| Compound | Symmetry | System | Theory | Remark | Result |
|---|---|---|---|---|---|
| H2F3⁻-induced rupture of the Si–O linkage of Si(OH)F2-OH in aqueous medium | - | 3 further explicit waters, etchant at 1 mol/L, associative path | B3LYP-D4/C-PCM | this method missed its lab check | Gibbs free energy increase at 25 °C between the two points that define the ωB97M-V barrier 26.8 kJ/mol |
| titanium | #194 | Be substituting for Ti at the unstable stacking fault for 1/3[-12-10] slip on (10-10) | RPBE on r²SCAN geometries | not checked against measurements | E_seg at the site nearest the fault plane, negative for binding 0.372 eV; E_seg at the most stable site near the fault, negative for binding -0.181 eV |
| gaseous Ho(bipy)(hfac)3 | - | from the crystal with space group P21/c, 8 formula units per primitive cell, an ordered model of a disordered crystal | rev-vdW-DF2 | - | permanent dipole moment 10.51 D; average Ho–O bond length 2.311 Å; average Ho–N bond length 2.504 Å |
| zinc-blende indium monophosphide | #216 | hydrogen–magnesium defect pair (H_i–Mg_In), charge 0, C3v symmetry, local vibrational mode: the 3rd highest of 8, 2-fold degenerate | HSE06 at r²SCAN's lattice | the cell may be too small | harmonic wavenumber for a supercell of 64 lattice sites with single-k-point sampling 387 1/cm |
| wz-AlN:Mg,Ti with 16.7% Mg and 16.7% Ti as percentages of all cation sites | - | (0001) film at -1% biaxial strain, one quasi-random Al32Mg8Ti8N48 cell, uniform polarization reversal through the layered hexagonal structure | LDA | not checked against measurements | ferroelectric switching energy barrier 289.2 meV per formula unit; energy offset of the reversed-polarization state from the starting state, without dopant migration -1.5 meV per formula unit; spontaneous polarisation along c, taken as half the switched charge 130.6 μC/cm² |
| the aqueous cleavage of the Si-O bond of Si(OSiH3)F2-OSiH3 (a cluster model of SiO2) by F⁻ | - | 6 further explicit waters, etchant at 1 mol/L, associative path | ωB97M-V/C-PCM//B3LYP-D4 | this method missed its lab check | Gibbs free energy of the reactant complex relative to the separated reactants at 25 °C 21.9 kJ/mol; Gibbs free energy at 25 °C of adduct intermediate Int1 referenced to the infinitely separated reactants -15.1 kJ/mol; ΔG(separated reactants → transition state 2) for forming the Si–O bond at 25 °C 11.0 kJ/mol; G(INT2, adduct) − G(separated reactants) at 25 °C -2.6 kJ/mol; TS3 Gibbs energy vs. free reactants (2 H transfers, 25 °C) 31.5 kJ/mol; Int3 adduct free energy vs. free reactants (25 °C) 21.5 kJ/mol |
| cubic BN (F-43m) with Ge/(Ge+B) = 3.12% (2.7×10²¹ cm⁻³) | - | periodic array of neutral dopants, at the undoped r2SCAN lattice, no spin-orbit coupling | r2SCAN | the same calculation in HSE06 missed its lab check | Fermi level position with respect to the valence band edge (E_F − E_v) 5.569 eV; optical effective mass of the conduction electrons 0.449 m_e; bare plasma frequency ω_p 2.86 eV |
| wz-GaN:Ca,Nb with 8.33% Ca and 4.17% Nb as percentages of all cation sites | - | stress-free, one quasi-random Ga42Ca4Nb2N48 cell | r2SCAN | not checked against measurements | piezoelectrically stiffened longitudinal sound velocity along the c axis 7.45 km/s |
| theta-aluminum(III) oxide | - | nitrogen-for-oxygen substitution (N_O), on the O site with 4 Al neighbours at a mean 1.93 Å, net spin 1 μB at charge 0 and 0 μB at charge -1, in a metastable form at charge 0 | DD-r²SCAN | - | mass-weighted structural difference ΔQ = (Σ m_i ΔR_i²)^½ between charge states 0 and -1 1.89 amu^½ Å; max. atomic displacement, 0/-1 0.20 Å |
| added La atom in a-Na2Si2O5 | - | charge +1, Fermi level at mid-gap, mean over cells' lowest sites | r2SCAN | not checked against measurements; a learned potential made the glass | solution energy referenced to bulk La -2.72 eV; solution energy relative to a free lanthanum atom -6.65 eV |
| amorphous InGaZnO_x (In/Ga/Zn molar ratio 3/1/2) | - | O atom (bonded to 3 In and 1 Ga; to 2 In and 1 Ga without the defect; 2.49 Å from the defect) at an O vacancy holding one H (charge -1; as H on metal; the missing O was bonded to 3 In and 1 Ga; nearest metals In at 2.0 Å, Ga at 2.1 Å, In at 2.2 Å, In at 2.2 Å and Zn at 3.3 Å) | r2SCAN | not checked against measurements; a learned potential made the glass; it may ionize in a larger cell; metals trap two of the electrons, and in HSE06 such forms are almost never as stable as charge +1; without the cell's charged background, about 0.2 eV higher per unit of positive charge; with the core hole its sign may differ | initial-state oxygen 1s core-electron binding energy minus its mean value in the film without defects 0.25 eV; initial-state oxygen 1s core-electron binding energy minus that of the same atom without the defect 0.28 eV |
| hexagonal gallium mononitride | - | fluorine–lithium defect pair (F_i–Li_Ga), charge -2, spin 1/2, about Cs symmetry, nucleus: N with 4 Ga at 1.93 to 1.97 Å, 2.76 Å from the atom with the most spin | r²SCAN on HSE06 geometries | - | ¹⁴N NQCC 0.19 MHz; N↑ − N↓ in the atom's Voronoi cell 0.071 electrons |
| amorphous gallium zinc oxide with an atomic Ga:Zn ratio of 5:1 | - | O atom (bonded to 3 Ga; 3.54 Å from the defect) at an O vacancy holding two H (charge 0; as two H on metals; the missing O was bonded to 3 Ga; nearest metals Ga at 1.7 Å, Ga at 1.9 Å, Ga at 2.3 Å, Ga at 3.3 Å and Ga at 3.4 Å) | HSE06 on r²SCAN geometries | such values missed their lab check; a learned potential made the glass | nuclear quadrupole coupling constant C_Q of ¹⁷O 4.67 MHz |
| diamond-cubic germanium | - | carbon–bismuth defect pair (C_Ge–Bi_Ge), in its lowest form at each charge | HSE06 | - | relaxation volume at charge +1, Fermi level at the top of the valence band -9.9 Å3; ΔV_rel (q = +1, E_F = E_C) -1.8 Å3; biaxial strain coefficient of the formation energy ((001) plane, tensile strain positive) in charge state +1, Fermi energy at the valence-band maximum 58 meV/%; strain derivative of the defect formation energy for uniaxial stress along [110] (tensile strain positive), charge state +1, E_F at the VBM, minimum over defect orientations 21 meV/%; max ∂E_form/∂ε for [110] uniaxial stress, tension positive, maximum taken over orientations, charge state q = +1, ε_F = VBM 36 meV/% |
| H-terminated Si0.5Ge0.5(100)-(2×1) (one H per dimer atom) | - | band of the symmetric C-H stretch of CH2 bonded to C and N (one mode per cell) at the reacting site after the step Si-H* + Hf(NEtMe)4 → Si-Hf(NEtMe)3* + HNEtMe, 1.2 nm² cell | PBEsol | one random arrangement of the alloy; the product may have lower forms | harmonic wavenumber 2833 1/cm |
| ordered In0.25Al0.75P | #215 | sodium-for-indium substitution (Na_In), an ordered alloy | DD-RSH-CAM | - | r_min(Na–P), charge state q = -2 2.58 Å; distance of the Na atom from the lattice site, charge -2 0.01 Å |
| SiHCl2 adsorption on NiSi(111) terminated by both Ni and Si, bearing 1.9 preadsorbed ethylcyclopentadienyl ligands per nm² | - | 1.54 nm² cell | r²SCAN+rVV10//rev-vdW-DF2 | the same calculation in rev-vdW-DF2 missed its lab check on clean surfaces; the clean surface's cell may differ in width | E_ads − E_ads(clean surface), positive if weaker -0.10 eV |
| zinc-blende CdTe | F-43m | vacancy of Cd next to interstitial H, charge +1, Cs symmetry, local vibrational mode: the highest of 3 found about its light atoms, mainly a stretch of Te-H | r2SCAN | - | harmonic wavenumber 2077 1/cm; harmonic wavenumber for a supercell of 64 lattice sites with single-k-point sampling 2075 1/cm; harmonic wavenumber with deuterium substituted for the hydrogen atom of the defect 1475 1/cm |
| gas-phase dissociative electron attachment e⁻ + SbMe2(OiPr) → SbMe2 + OiPr⁻ | - | - | PBE0-D3(BJ)//ωB97X-D3(BJ) | not checked against measurements | thermochemical threshold at 0 K 1.25 eV |
| perovskite cell of 8 BaTiO3 units with 6 of its barium atoms replaced by lead | - | one quasi-random cell, stress-free, space group P4mm, pseudocubic axes a ≤ b ≤ c | LDA | the same calculation in PBEsol on the r2SCAN+rVV10 structure missed its lab check | ε_∞,aa 7.35; ε_∞ along b 7.35; optical permittivity ε_∞ along c 6.80 |
| hexagonal La2O3 | P-3m1 | Al on La's site next to Sr on La's site, charge 0, spin 1/2, about C1 symmetry, nucleus: O with 5 La at 2.63 to 2.79 Å and 3 O at 2.74 to 2.98 Å, with the most spin | HSE06 | a lower, rearranged state exists | ¹⁷O Fermi contact term -46.1 MHz; ¹⁷O dipolar hyperfine coupling T (A∥ = a_iso + 2T) -121 MHz; ¹⁷O nuclear quadrupole coupling e²Qq/h -14.8 MHz; EFG asymmetry (V_xx − V_yy)/V_zz 0.01; N↑ − N↓ in the atom's Voronoi cell 0.833 electrons; integrated s spin density inside the atomic PAW sphere 0.012 electrons |
| Si dangling bond (backed by two Si and one Ge) with added OH near the interface of HfO2/SiO2 on Si0.5Ge0.5(001) strained to Si | - | 0.6 Å into the Si0.5Ge0.5 from interface 1, the upper (001) face of Si0.5Ge0.5 against SiO2 | HSE06 | one site in one model; its depth differs with its charge | net spin magnetic moment in charge state 0 0.00 Bohr magnetons |
| Al(N(CH3)2)3 adsorbed on Al/Sc-terminated Al3Sc(111) precovered with 2.0 (MeCp) per nm² | - | 2.03 nm² cell | rev-vdW-DF2 | this method missed its lab check on clean surfaces; the surface itself rearranges | adsorption energy ΔE_ads (exothermic negative) -1.45 eV; E_ads − E_ads(clean surface), positive if weaker 0.58 eV |
| β-Si3N4(0001) facet functionalized with F at 6.0/nm² and NH at 6.0/nm² | - | ligand transfer F* + SiCl(CH3)3 → Cl* + SiF(CH3)3, which hands Cl to a top Si atom (originally bonded to 3 N and 1 F), 1.50 nm² cell | HSE06-D3(BJ)//r²SCAN+rVV10 | not checked against measurements | binding energy of the reactant on the surface before reaction (negative if bound) -0.52 eV; energy of reaction between the separated reactants and the separated products 0.18 eV; energy change from the separated reactants to the products as adsorbed, desorption not included -0.42 eV; energy to desorb the gaseous product 0.60 eV |
| niobium trialuminide | #139 | tantalum diffusing by the vacancy mechanism, on Al's site, paired with a vacancy of Al | r2SCAN | not checked against measurements | binding energy of the solute–vacancy pair (positive values mean binding) 0.45 eV |
| non-crystalline In2O3 | - | In atom (bonded to 6 O; 3.12 Å from the defect) at an O vacancy (charge +2; the missing O was bonded to 3 In; nearest metals In at 2.2 Å, In at 2.3 Å, In at 2.4 Å, In at 3.1 Å and In at 3.2 Å) | HSE06 on r²SCAN geometries | such values missed their lab check, which had only other elements; a learned potential made the glass | ¹¹⁵In C_Q -77 MHz |
| zinc-blende gallium monoarsenide | - | native arsenic interstitial (As_i), net spin 1 μB at charge 0 and 0 μB at charge -1, in a metastable form at charge 0 | HISS | from an extrapolated curve; such barriers missed their lab check, and real ones can be far lower | classical activation energy for hole capture at charge -1, from the CC diagram 1.28 eV |
| SiHI2 adsorbed on Ni-terminated δ-Ni2Si(100) (axes b < a < c) precovered with 13.4 Si per nm² | - | 1.05 nm² cell | rev-vdW-DF2 | the surface itself rearranges | minimum Si(ads)-Si(surf) bond distance 2.35 Å; maximum I-Si bond length within the adsorbate 2.49 Å; adsorbate Si–H bond length 1.49 Å |
| amorphous indium zinc oxide with an atomic In:Zn ratio of 1:2 | - | Zn atom (bonded to 4 O at 1.92 to 2.09 Å), defect-free, quenched sample 6 | LAK on r²SCAN geometries | such values missed their lab check; a learned potential made the glass | ⁶⁷Zn quadrupolar coupling constant C_Q -24.2 MHz |
| clean Si(100)-p(2×2) buckled-dimer surface after addition of 1.7 HCl per nm² | - | recoil ejection of SiCl from the surface, kick along the outward normal to the group SiCl as a whole, which has 3 Si-Si bonds to the surface and whose Si lies 1.94 Å below the highest atom, 1.18 nm² cell at 0 K | HSE06 on r²SCAN geometries | the same calculation in r2SCAN missed its lab check on differences between elements' cohesive energies | ΔE for removal of neutral SiCl to infinity (all atoms frozen) 6.30 eV |
| gaseous BI2 | - | name: boron diiodide | binary-encounter-Bethe (BEB) theory on G0W0 levels//ωB97X-D3(BJ) | this method missed its lab check | maximum total EI cross section 13.0 Å² |
| reaction 3 WO2Cl2(g) + 4 CO(g) → W(s) + 2 WOCl3(g) + 4 CO2(g) | - | - | ωB97M(2) with measured sublimation enthalpies | the same calculation in ωB97M-V missed its lab check | reaction enthalpy ΔH at T = 298 K 0.15 eV |